First-principles data

* Y2Pd2O5 (P42/m), at 300 K: r²SCAN κL along a 6.7 W/(m K), lattice thermal conductivity along the b axis 6.7 W/(m K), κL,c 8.7 W/(m K)
* InIr2SbTa2 (I-42d): r²SCAN root-mean-square displacement of Ta along one axis at 0 K 0.027 Å, root-mean-square displacement of Ir along one axis at 0 K 0.027 Å, root-mean-square displacement of In along one axis at 0 K 0.032 Å, root-mean-square displacement of Sb along one axis at 0 K 0.031 Å
* In2Se2Te (I41md), n-type carriers: r2SCAN with spin–orbit coupling (PF/τ)_max (300 K, abs(S) ≥ 100 μV/K) 1.8 ×10¹⁰ W/(m K² s), (PF/τ)_max (600 K, abs(S) ≥ 100 μV/K) 5.2 ×10¹⁰ W/(m K² s)
* Mn2MoO9Sr3 (P-3m1): r2SCAN+U (remark: has imaginary modes; without LO-TO splitting) highest-frequency Γ mode without LO–TO splitting 826 cm-1
* Ga3O7P (R3m), n-type carriers: HSE06 with spin–orbit coupling Seebeck coefficient at 300 K and a carrier concentration of 1e+18 cm⁻³ -362 μV/K, Seebeck coefficient at 300 K and a carrier concentration of 1e+19 cm⁻³ -176 μV/K, Seebeck coefficient at 300 K and a carrier concentration of 1e+20 cm⁻³ -51 μV/K
* CoCuO6Te (Pc): r2SCAN+U and HSE06 vibrational frequency with the highest IR intensity 550 cm-1, absolute infrared intensity of the most intense band 1345 km/mol, infrared intensity sum 6263 km/mol, ωLO,max 759 cm-1
* YMoN3 (P21/m), holes: HSE06 with spin–orbit coupling Seebeck coefficient at 300 K and a carrier concentration of 1e+18 cm⁻³ 606 μV/K, Seebeck coefficient at 300 K and a carrier concentration of 1e+19 cm⁻³ 409 μV/K, Seebeck coefficient at 300 K and a carrier concentration of 1e+20 cm⁻³ 222 μV/K, Seebeck coefficient at 300 K and a carrier concentration of 1e+21 cm⁻³ 90 μV/K
* 3R-indium zinc sulfide: r2SCAN+rVV10 and r2SCAN elastic stiffness C11 109 GPa, elastic stiffness C12 49.5 GPa, elastic stiffness C13 28.5 GPa, elastic stiffness C33 64.6 GPa, elastic stiffness C44 13.3 GPa, elastic stiffness C14 -4.2 GPa
* BiSe3Si (R-3), absolute temperature 600 K: r2SCAN+rVV10 lattice component of thermal conductivity (κl) 1.3 W/(m K), lattice thermal conductivity without isotope scattering 1.3 W/(m K), κ_lat (grain size 100 nm) 0.99 W/(m K), lattice thermal diffusivity 0.90 mm²/s, volumetric heat capacity at constant volume 1.48 MJ/(m³ K), heat-capacity-weighted anharmonic linewidth-to-frequency ratio in percent 4.7
* CaF10Te2 (C2/c), n-type carriers: HSE06 with spin–orbit coupling peak thermoelectric power factor per relaxation time at 300 K 8.0 ×10¹⁰ W/(m K² s), peak thermoelectric power factor per relaxation time at 600 K 11 ×10¹⁰ W/(m K² s), peak thermoelectric power factor per relaxation time at 900 K 12 ×10¹⁰ W/(m K² s)
* U2Co3Ge (P63/mmc): r²SCAN average on-site IFC (U) 163 N/m, average on-site IFC (Co) 134 N/m, average on-site IFC (Ge) 200 N/m
* Zn3O(SO4)2 (P21/m): r²SCAN phonon frequency ω of the mode with the highest Raman intensity 1027 cm-1, area % of the strongest Raman peak 39, Raman efficiency of the strongest peak 94 ×10⁻⁹ per cm per sr, total Raman efficiency S_tot 240 ×10⁻⁹ per cm per sr, mean optical dielectric constant 2.81
* CuGeInSe4 (I-4): HSE06 with spin–orbit coupling undoped electrical conductivity over relaxation time along the a axis at 900 K 0.00020 ×10¹⁸ per Ω m s, undoped electrical conductivity over relaxation time along the c axis at 900 K 0.00012 ×10¹⁸ per Ω m s
* Au2Sc2Sn (P4/mbm): r²SCAN (remark: has imaginary modes) wavenumber of the most imaginary phonon mode -55 cm-1, ω_max 247 cm-1
* Ag2AuPS4 (Fmm2), hole carriers: r2SCAN with spin–orbit coupling (PF/τ)_max (300 K, abs(S) ≥ 100 μV/K) 6.5 ×10¹⁰ W/(m K² s)
* BaF8PbSr2 (I4/mmm): r²SCAN hole Fröhlich coupling constant 13, electron polaron coupling constant α 7.9
* As2BaCrO8 (C2/m), absolute temperature 600 K: r2SCAN+U 3rd-order/2nd-order force ratio in percent for thermal displacements with classical statistics 22, 100 × τ_4ph⁻¹/τ_total⁻¹ for heat-carrying modes 27, tunnelling contribution as a percentage of thermal conductivity 33
* Gd2W2O9 (P-1): r²SCAN phonon free energy at 50 K 68 meV per atom, phonon free energy at 100 K 66 meV per atom, phonon free energy at 200 K 55 meV per atom, phonon free energy at 298 K 37 meV per atom, phonon free energy at 600 K -54 meV per atom, phonon free energy at 1000 K -229 meV per atom
* In2Rb4S5 (P-1): r2SCAN and r2SCAN+rVV10 ωLO,max 367 cm-1
* GaO6SbZn2 (R3): r²SCAN Frohlich constant for electrons 1.24, conduction-band polaron binding energy 83 meV, polaron-renormalized electron effective mass 0.31 m0, dimensionless Fröhlich hole–phonon coupling constant 4.90, hole polaron binding energy 347 meV, m_pol (holes) 16 m0
* AsNbO5 (P4/n): r²SCAN cell volume per atom 12.6 Å³ per atom
* BaCa2O7Ti2 (I4/mmm): r²SCAN ΔE_hull 26 meV per atom, crystal binding energy relative to isolated atoms 6.32 eV atom⁻¹, crystal density 4.66 g/cm3
* CdCu2S2Se2Sn (C2), hole carriers: r2SCAN with spin–orbit coupling (remark: The undoped crystal's own electrons and holes change the coefficient by 10 μV/K or more up to 10¹⁹ per cm³ at 300 K, up to 10²⁰ at 600 K and up to 10²⁰ at 900 K, and the second set's often at heavier doping and lower temperature too. Those values, of which some even have their sign reversed, hang on the gap, and on giving electrons and holes the same relaxation time. r2SCAN usually makes a gap too narrow. HSE06 gives these bands a gap of 0.83 eV) Seebeck coefficient at 900 K and a carrier concentration of 1e+18 cm⁻³ -58 μV/K, Seebeck coefficient at 900 K and a carrier concentration of 1e+19 cm⁻³ -9 μV/K, Seebeck coefficient at 900 K and a carrier concentration of 1e+20 cm⁻³ 264 μV/K, Seebeck coefficient at 900 K and a carrier concentration of 1e+21 cm⁻³ 164 μV/K
* D022 Ni3V: r²SCAN plasma frequency 3.9 eV, r.m.s. band velocity at the Fermi level 0.34 ×10⁶ m/s, sum of the spin-up and spin-down DOS at the Fermi energy 0.54 per eV per atom, electron–phonon mass-enhancement parameter λ 0.19, electron–phonon transport coupling constant λtr 0.20, phonon energy ħω where cumulative λtr(ω) reaches λtr/2 26 meV
* EuO4Sb (P21/c): r²SCAN r.m.s. amplitude of vibration of oxygen parallel to the a axis at 298 K 0.084 Å, O rms displacement from equilibrium along b, ⟨u_b²⟩^(1/2), at 298 K 0.079 Å, root-mean-square displacement of oxygen along the c axis at 298 K 0.077 Å
* CuI2O2Sr2 (I4/mmm): r2SCAN+rVV10 ΔE_hull 0.0 meV per atom, crystal binding energy relative to isolated atoms 4.38 eV atom⁻¹, crystal density 5.44 g/cm3, formation energy per atom including spin-orbit coupling -1.999 eV atom⁻¹
* La2N2S (C2/c): r²SCAN shortest N–N distance 1.38 Å, nearest-neighbour La–N distance 2.28 Å, nearest-neighbour La–S distance 2.99 Å
* F7K3Si (P4/mbm): r²SCAN (remark: without LO-TO splitting) highest-frequency Γ mode without LO–TO splitting 779 cm-1
* CaO6Sr2W (Pmmn): r²SCAN maximum Pockels coefficient r_max 0.00 pm/V, maximum electro-optic figure of merit n³r 0.00 pm/V, maximum n³r/ε with ε along the applied field 0.00 pm/V
* cubic perovskite CsCaBr3 (Pm-3m): r2SCAN and r2SCAN+rVV10 εs 9.2
* La2Mo3O12 (lanthanum(III) molybdate) (P-421m): r²SCAN powder d_eff 1.62 pm/V, maximum SHG coefficient d for parallel pump and harmonic polarizations 2.22 pm/V, Miller's delta 0.158 pm/V
* orthorhombic Sr2Ge (Pnma): r2SCAN with spin–orbit coupling (remark: The undoped crystal's own electrons and holes change the coefficient by 10 μV/K or more up to 10¹⁸ per cm³ at 600 K and up to 10¹⁹ at 900 K, and the second set's often at heavier doping and lower temperature too. Those values, of which some even have their sign reversed, hang on the gap, and on giving electrons and holes the same relaxation time. r2SCAN usually makes a gap too narrow. HSE06 gives these bands a gap of 0.82 eV) undoped electrical conductivity over relaxation time along the a axis at 600 K 0.0067 ×10¹⁸ per Ω m s, undoped electrical conductivity over relaxation time along the a axis at 900 K 0.10 ×10¹⁸ per Ω m s, undoped electrical conductivity over relaxation time along the b axis at 600 K 0.018 ×10¹⁸ per Ω m s, undoped electrical conductivity over relaxation time along the b axis at 900 K 0.28 ×10¹⁸ per Ω m s, undoped electrical conductivity over relaxation time along the c axis at 600 K 0.0043 ×10¹⁸ per Ω m s, undoped electrical conductivity over relaxation time along the c axis at 900 K 0.079 ×10¹⁸ per Ω m s